Formula & Space group & System & Theory & Remark & Result \\
\hline
a-In–Ga–Zn–O with cation ratio In:Ga:Zn = 2:3:1 & - & O atom (bonded to 1 In, 1 Ga and 1 Zn; 3.05 Å from the defect) at an O vacancy with one H 6.0 Å away (charge -1; as H on metal; the missing O was bonded to 1 In and 2 Ga; the metals nearest to the vacant site are In at 2.0 Å, Zn at 2.3 Å, Ga at 2.5 Å, Ga at 3.0 Å and In at 3.1 Å) & r²SCAN & not checked against measurements; a learned potential made the glass; it may ionize in a larger cell; metals trap two of the electrons, and in HSE06 such forms are almost never as stable as charge +1; without the cell's charged background, about 0.2 eV higher per unit of positive charge; with the core hole its sign may differ & initial-state O 1s binding-energy shift (relative to its element's mean in the defect-free film) -0.12 eV; initial-state O 1s binding-energy shift (relative to the same atom without the defect) 0.12 eV \\
Ta4N5 & I4/m & Mo atom occupying a Ta lattice site & r²SCAN & not checked against measurements & solution energy (against bulk Mo and bulk Ta) 1.71 eV \\
Ba4Ti3O10 member of the Ruddlesden-Popper homologous series & - & strained film, (001) orientation, +2% biaxial strain, space group Fmm2, axes per the ideal Ruddlesden–Popper cell, a ≤ b & LDA & not checked against measurements & mean polar displacement of Ti along a 0.123 Å; mean polar displacement of Ti along b 0.123 Å; mean polar displacement of Ti along c 0.000 Å \\
diamond cubic Si & Fd-3m & Sn on Si's site next to interstitial Cu, charge 0, spin 1/2, about C2v symmetry, nucleus: Si with 4 Si at 2.34 to 2.36 Å, 4.77 Å from the atom with the most spin, mean of 2 alike & DD-PBE0 on HSE06 geometries & probably depends on the cell's size; the isotropic part lacks core polarization & isotropic ²⁹Si hyperfine coupling a -50.5 MHz; axial ²⁹Si hyperfine coupling b (A∥ = a + 2b) -1.57 MHz \\
diffusion of the pair of substitutional O and a vacancy on N sites along the (10-12) twin boundary in WC-type TaN & - & - & RPBE & not checked against measurements; not relaxed in its magnetic state & migration barrier (along [1-210]) 3.18 eV; migration barrier in the easiest direction minus the bulk's -0.34 eV; migration barrier in the easiest direction minus the bulk's, plus the segregation energy -3.16 eV \\
C on Se's site beside C on Se's site in the same plane in free-standing monolayer 2H-WSe2 & - & - & rev-vdW-DF2 & - & most stable charge with Fermi level in mid gap 0.00 e \\
normal spinel magnesium aluminate & - & Zr atom occupying a Mg lattice site & DD-RSH-CAM & - & distance from the Zr atom to its nearest neighbour, O (charge +2) 1.94 Å; displacement of the Zr atom from the lattice site (charge +2) 0.00 Å; distance from the Zr atom to its nearest neighbour, O (charge +1) 2.03 Å; displacement of the Zr atom from the lattice site (charge +1) 0.03 Å; distance from the Zr atom to its nearest neighbour, O (charge 0) 2.10 Å; displacement of the Zr atom from the lattice site (charge 0) 0.03 Å \\
bare TiN(100) & - & ordered monolayer of the phosphonic acid C11H25O4P (R-PO(OH)2 → RPO3H* + ½ H2, R = 11-hydroxyundecyl) & optB88-vdW on rev-vdW-DF2 geometries & not checked against measurements; a small difference, which magnifies errors & reaction energy per added molecule (on going from 3.20 to 3.74 per nm², negative if favourable) -5.3 eV; reaction energy per added molecule (on going from 3.74 to 4.48 per nm², negative if favourable) -4.9 eV \\
MoBr4* → MoBr3* + Br* on Si-terminated Mo3Si(110) with 7.4 Br nm⁻² preadsorbed & - & slab area 1.35 × 10⁻¹⁴ cm² per cell & optB88-vdW//rev-vdW-DF2 & the same calculation in rev-vdW-DF2 missed its lab check on clean surfaces' barriers; it binds differently on the clean surface & energy of the transition state less that on the clean surface, both relative to the gas 5.17 eV \\
near-interface C adatom dangling bond over second-layer C, 3 × Si back bonds, SiO2 on polar 4H-SiC & - & 0.5 Å into the amorphous SiO2 from interface 1, the Si face, (0001), of 4H-SiC against SiO2, total charge 0, reaction: among the atoms of C• + H2O, a step that breaks Si-C and O-H and forms C-H & RPBE & one path at one site in one model; a more direct path may be much lower; the start is hardly a minimum; not checked against measurements & forward barrier 0.00 eV \\
rhodium aluminide & Pm-3m & vacancy-mediated Sb diffusion, Al-substitutional, in a pair with V_Al, rich limits at Δμi = 0 or zero vacancy formation energy, whichever is reached first, without other compounds & r²SCAN & this method missed its lab check; an upper bound; diffusion in real samples may be far faster & activation energy of diffusion with equilibrium vacancies (Rh-rich) 1.62 eV; activation energy of diffusion with equilibrium vacancies (Al-rich) 3.41 eV \\
hydroxylated monoclinic ZrO2(001) surface (7.5 bridging OH/nm²) & - & N atom (in C8H26HfN4; bonded to 2 C and Hf; one of 2 alike) of reacted Hf(NMe2)4 (turned into C8H26HfN4 (with H2 from the slab, on O)), adsorbed at a surface density of 0.93 × 10¹⁴ per cm² & PBEsol ΔSCF on r2SCAN+rVV10 geometries & not checked against measurements; other products may be lower & core-level N 1s binding-energy shift (relative to N bonded to 2 C and Hf in gaseous Hf(NMe2)4) -0.35 eV \\
4H-silicon carbide & - & complex formed by antisite Si on the C sublattice and H at an interstitial site, C site with quasi-cubic stacking, spin magnetic moments of 0 μB in the +1 charge state and 1 μB in the 0 charge state, with the 0 state in a metastable atomic configuration & HSE06 + one-dimensional multiphonon theory & one charge is never the lowest (negative U); other routes probably dominate; such values missed their lab check badly, and real capture can be far faster & direct multiphonon capture cross-section at 300 K (hole capture at charge 0) 1e-19 cm²; direct multiphonon capture cross-section at 150 K (hole capture at charge 0) 6.4e-20 cm²; direct multiphonon capture cross-section at 450 K (hole capture at charge 0) 2.9e-19 cm²; direct multiphonon capture coefficient at 300 K (hole capture at charge 0) 9.3e-13 cm³/s; activation energy of the capture cross-section near 300 K (hole capture at charge 0) 0.05 eV \\
interstitially incorporated Sn in amorphous La2O3 & - & q = 0, average of the lowest-energy sites of the cells & r²SCAN & a learned potential made the glass & Bader charge of Sn 0.20 e; net spin moment 0.0 μB \\
GaN in the flat-layer P6_3/mmc-type hexagonal structure (planarity imposed), with Be on 8.33% and Ti on 8.33% of cation sites & - & unstressed, disorder represented by a single Ga40Be4Ti4N48 quasirandom cell & r2SCAN+rVV10 & not checked against measurements & energy relative to the wurtzite phase 372.7 meV per formula unit \\
the reaction CHCHCHCHCCH* → CHCHCH* + CHCCH* on Hf/N-terminated HfN(100) & - & - & rev-vdW-DF2 & - & C-C distance in the transition state (breaking bond) 2.22 Å; magnitude of the transition state's imaginary frequency (rigid slab) 390 cm-1; net Bader charge on the adsorbate in the transition state -2.23 e; zero-point correction to the forward barrier -0.12 eV \\
gaseous SbCl2(NMe2) & - & name: dichloro(dimethylamido)antimony & G0W0@ωB97X-D3(BJ)//ωB97X-D3(BJ) & not checked against measurements & binding energy of occupied level 2 (counted from the highest, with levels of like energy grouped) 10.2 eV; binding energy of occupied level 3 (counted from the highest, with levels of like energy grouped) 11.2 eV; binding energy of occupied level 4 (counted from the highest, with levels of like energy grouped) 11.7 eV; binding energy of occupied level 5 (counted from the highest, with levels of like energy grouped) 12.3 eV; binding energy of occupied level 6 (counted from the highest, with levels of like energy grouped) 13.0 eV; binding energy of occupied level 7 (counted from the highest, with levels of like energy grouped) 13.4 eV \\
SiH3Cl adsorbate on Si-terminated NbSi2(10-12) bearing 5.2 I atoms nm⁻² & - & slab area 1.53 × 10⁻¹⁴ cm² per cell & optB88-vdW//rev-vdW-DF2 & the same calculation in rev-vdW-DF2 missed its lab check on clean surfaces; an adsorbed state may be short-lived; it binds differently on the clean surface & change in adsorption energy from the clean surface (positive if weaker) 0.28 eV \\
glassy LaAlO3 & - & reaction La-O + HBr → La-Br + H-O of one molecule with one La-O bond, for cleavage of one typical La–O bond of length 2.67 Å, La center bound to 7 O, departing O bound to 1 Al and 3 La, angles at O of 100°, 102° and 103° to the bond & r2SCAN on r2SCAN+rVV10 geometries & the same calculation in r2SCAN+rVV10 missed its lab check on reaction energies; a learned potential made the glass; other bonds change too; the search is unsure in glasses with a metal; the molecule falls apart with no barrier; includes a lasting rearrangement of the glass & reaction energy (from the free gas and the empty glass, negative if favourable) 0.67 eV \\
a-SiOₓ, x = 1.5, with a single Ni interstitial & - & q = 0, average of the lowest-energy sites of the cells & PBEsol on r2SCAN geometries & not checked against measurements; the glass is a bond-switching model & solution energy (against bulk Ni) 1.36 eV; solution energy (against a free Ni atom) -4.10 eV \\
substitutional Mo on an Al site near the amorphous Al2O3/amorphous InGa3Zn2O8 interface & - & at a depth of 0.0 Å in amorphous InGa3Zn2O8 from interface 1, 5-fold coordinated by O & HSE06 & one site in one model & transition level above valence band of amorphous InGa3Zn2O8 (+3/+2) 1.28 eV; transition level below conduction band of amorphous InGa3Zn2O8 (+3/+2) 1.58 eV; transition level above valence band of amorphous Al2O3 (+3/+2) 1.02 eV; transition level below conduction band of amorphous Al2O3 (+3/+2) 4.42 eV \\
OH-terminated α-cristobalite SiO2(101) bearing 4.9 single Si–OH groups per square nanometer & - & intact adsorbed B(OMe)3, adsorbed at a surface density of 0.61 × 10¹⁴ per cm² & r2SCAN on r2SCAN+rVV10 geometries & - & shift of the vacuum level by the adsorbate (relative to the adsorbate-free surface) -0.61 eV \\
gas-phase oxidative addition Ir(EtCp)(CO) + H2O → IrH(EtCp)(OH)(CO) & - & - & ωB97X-D3(BJ) & - & activation entropy at 298 K and 1 bar (from separated reactants, triplet path) -142.8 J/(mol K); zero-point contribution to the activation enthalpy (from separated reactants, triplet path) -6.4 kJ/mol \\
rearranged form of bare β-Si3N4(0001) & - & one impact of a neutral 5 eV O atom, incident along the normal, aimed at a point 0.1 Å from the highest Si atom, on a line that passes 0.10 Å from Si 0.6 Å below the top and 1.66 Å from N at the top, slab at 0 K, at the moment of the greatest force on the projectile & RPBE on r2SCAN geometries & not checked against measurements; one trajectory, not a mean & potential energy (relative to the slab at rest and the projectile far away) 3.75 eV \\
Mg in place of one Sc atom in the top plane of the Sc-terminated ScSi(010) surface & - & axes c < a < b & RPBE on rescaled rev-vdW-DF2 geometries & the same calculation in rev-vdW-DF2 missed its lab check on pure metals & substitution energy (Mg taken from solid Mg, Sc returned to solid Sc) 1.19 eV \\
amorphous SiBCN containing 8 atomic percent hydrogen (modeled as Si28B24N54C8H10) & - & reaction Si-N + CH3OH → Si-OCH3 + H-N of one molecule with one Si-N bond, in the product state for one representative 1.79 Å Si–N bond, attacked Si initially coordinated by 4 N, leaving N by 3 Si at 114° and 132° to that bond & r2SCAN+rVV10 & the glass is a bond-switching model; other bonds change too; the attacked bond doesn't fully break & distance from the attacked Si to the leaving N 2.02 Å; distance from the attacked Si to the molecule's O 1.89 Å; distance from the molecule's O to the transferred H 3.79 Å; distance from the leaving N to the transferred H 1.03 Å \\
layered hexagonal (held flat) AlN with Mg on 8.33% of the cation sites and Zr on 8.33% of the cation sites & - & clamped to the wurtzite phase's (0001) plane at -2% biaxial strain, one quasi-random Al40Mg4Zr4N48 cell & r2SCAN+rVV10 & - & effective coordination number of Al 3.3; mean bond length of Al 1.791 Å; effective coordination number of Mg 3.7; mean bond length of Mg 1.940 Å; effective coordination number of Zr 3.9; mean bond length of Zr 1.990 Å \\
thin-film GaN(0001) capacitor (wurtzite phase, NiO2-terminated LaNiO3(001) electrodes, short-circuited) & - & film of 8 cation planes, electrodes of cubic perovskite LaNiO3 strained to match it, single polarization domain & RPBE on r2SCAN+rVV10 geometries & not checked against measurements; an electrode reconstructed; an interface reacted; sensitive to spin & out-of-plane electric field in the film (negative if it opposes the polarization) -0.3 MV/cm \\
amorphous indium-gallium oxide (1:2 In:Ga) & - & O atom (bonded to 2 In and 1 Ga; 3.75 Å from the defect) at an O vacancy (charge +2; the missing O was bonded to 1 In and 2 Ga; nearest metals Ga at 2.0 Å, Ga at 2.3 Å, In at 2.5 Å, Ga at 2.9 Å and Ga at 3.1 Å) & LAK on r2SCAN geometries & such values missed their lab check; a learned potential made the glass & quadrupole coupling C_Q of ¹⁷O -4.31 MHz \\
amorphous Ga-Zn oxide (Ga:Zn = 1:1) & - & Ga atom (bonded to 4 O; 3.75 Å from the defect) at an O vacancy holding one H (charge -1; as H on metal; the missing O was bonded to 2 Ga and 1 Zn; nearest metals Zn at 1.7 Å, Ga at 1.7 Å, Ga at 2.1 Å, Zn at 3.4 Å and Ga at 3.5 Å) & LAK on r2SCAN geometries & such values missed their lab check; a learned potential made the glass; metals trap two of the electrons; the sign means little, as η is near 1 & quadrupole coupling C_Q of ⁷¹Ga 21.2 MHz \\
polar Pca2₁ Hf0.5Zr0.5O2 with cation-site fractions of 6.25% Zn and 6.25% W & - & unstressed, one Hf14Zr14Zn2W2O64 SQS, uniform polarization inversion, SA-type oxygen displacement across the cation planes, Pbcm structure on the path & LDA & the same calculation in r2SCAN+rVV10 missed its lab check; real films switch at far lower fields & intrinsic coercive field from the path's steepest slope (forward) 15.6 MV/cm; intrinsic coercive field from the path's steepest slope (backward) 14.6 MV/cm \\
a shorted capacitor of polar (Pca21) Hf0.5Zr0.5O2 (001) between Si-ended CoSi2(001) electrodes & - & 8 cation planes thick, ordered alloy, fluorite-type CoSi2 strained to fit the film, abrupt single-domain model, polarization counted from cubic fluorite, with 1/2 O removed for each outermost cation at its top interface, at the bottom electrode & TASK on r2SCAN+rVV10 geometries & the same calculation in r2SCAN+rVV10 missed its lab check; the electrode is strained by up to 5.1%; includes any change in the interface's bonding & change in the electron barrier on polarization switching (pointing away from the electrode minus toward it) -0.14 eV \\